Calculated properties

Q: What does HSEsol give for Ag2CoSnS4 in I-4?
A: The largest spin moment on one atom is 2.506 μB.

Task: estimate the LDA+U result for Rb2MgMnF6 in P4/mmm (+1.5% (001) biaxial strain) (remark: not the ground state).
Answer: largest spin moment on one atom 4.549 μB

Q: What does r2SCAN give for Co7Sn in Fm-3m?
A: The largest spin moment on one atom is 1.873 μB, the Poisson's ratio (Hill average) is 0.319, the longitudinal speed of sound in a polycrystal is 5.441 km/s, the transverse speed of sound in a polycrystal is 2.808 km/s and the elastic Debye temperature is 407.9 K.

Q: What does PBEsol+U+D3(BJ) give for Li3CuBr6 in R3?
A: The largest spin moment on one atom is 0.540 μB.

Q: What does r2SCAN+rVV10 give for chromium selenide bromide in C2/m (spin-parallel state)?
A: The largest spin moment on one atom is 2.951 μB.

Task: estimate the PBEsol+SOC result for Cd2CrAl3O8 in R-3m (+3.38% shear deformation between [11-20] and [0001]).
Answer: largest spin moment on one atom 2.820 μB and largest orbital moment on one atom, in size 0.025 μB

Q: What does LC-ωPBE give for lead manganese tungstate in P2_1/c (remark: not the ground state; doubtful)?
A: The largest spin moment on one atom is 4.430 μB.

Task: estimate the HSE06 result for BaLaFeRuO6 in P-42_1m.
Answer: largest spin moment on one atom 4.200 μB

Q: What does B1WC give for Na2ScCrSe4 in P2/m (spin-parallel state)?
A: The largest spin moment on one atom is 3.071 μB.

Q: What does r2SCAN-L give for Ta7Co in Im-3m (fixed V7Co cell)?
A: The largest spin moment on one atom is 0.001 μB.

Q: What does HSE06 give for Rb2CoF6 in Fm-3m?
A: The largest spin moment on one atom is 0.998 μB.

Q: What does rev-vdW-DF2 give for oxygen in P4_2/mnm (under 4 GPa)?
A: The largest spin moment on one atom is 0.810 μB.